Calculated properties

## chalcopyrite CuGaSe2 (I-42d)
PBE results
unit-cell parameter a: 5.688 angstrom
lattice parameter c: 11.29 angstrom
volumetric mass density: 5.296 g/cm³
average nearest-neighbour interatomic distance: 2.446 angstrom
experiment: a = 5.612 Å (chalcopyrite), density 5.56 g/cm³ (chalcopyrite)